DFT results

* Cl8InNaPu2 (No. 10): r2SCAN+U In NQCC (absolute value) 70.0 MHz, frequency of the uppermost In NQR line 11.3 MHz
* CoDyGa (No. 62): r2SCAN meta-GGA Ga NQCC (absolute value) 20.2 MHz, frequency of the uppermost Ga NQR line 10.2 MHz
* CsHgNaTe2 (No. 119): r2SCAN+rVV10 Na NQCC (absolute value) 0.636 MHz, frequency of the uppermost Na NQR line 0.318 MHz, electric field gradient (EFG) Vzz at tellurium nuclei -38.3 ×10²¹ V/m², Te quadrupolar asymmetry parameter ηQ 0.65
* tetragonal LaVO4 (I41/amd): r2SCAN meta-GGA V NQCC (absolute value) 5.77 MHz, frequency of the uppermost V NQR line 1.24 MHz, electric field gradient (EFG) Vzz at oxygen nuclei 1.94 ×10²¹ V/m², O quadrupolar asymmetry parameter ηQ 0.48, O NQCC (absolute value) 1.20 MHz, frequency of the uppermost O NQR line 0.345 MHz
* CaCl6InK (No. 163): r2SCAN+rVV10 Ca NQCC (absolute value) 0.818 MHz, frequency of the uppermost Ca NQR line 0.175 MHz, electric field gradient (EFG) Vzz at indium nuclei -0.22 ×10²¹ V/m², In quadrupolar asymmetry parameter ηQ 0.00, In NQCC (absolute value) 4.02 MHz, frequency of the uppermost In NQR line 0.670 MHz
* C15H6F3NO6S (P-1): r2SCAN+rVV10 S NQCC (absolute value) 12.3 MHz, frequency of the uppermost S NQR line 6.40 MHz
* NpO5RbTi (No. 15): r2SCAN+U Ti NQCC (absolute value) 10.7 MHz, frequency of the uppermost Ti NQR line 2.24 MHz
* MnInSn2Se4 (P2/m): r2SCAN+rVV10 In NQCC (absolute value) 27.8 MHz, frequency of the uppermost In NQR line 4.55 MHz